{"compound": "a-InGaZnO4 at a low density of 5.24 g/cm³", "system": "In atom (bonded to 6 O; 2.87 Å from the defect) at interstitial H (charge +1; as a hydroxyl; nearest metals Ga at 2.5 Å, Zn at 2.7 Å, In at 2.9 Å, Ga at 3.0 Å and In at 3.0 Å)", "method": "HSE06 on r²SCAN geometries", "remark": "such values missed their lab check, which had only other elements; a learned potential made the glass", "quadrupole coupling C_Q of ¹¹⁵In [MHz]": -219}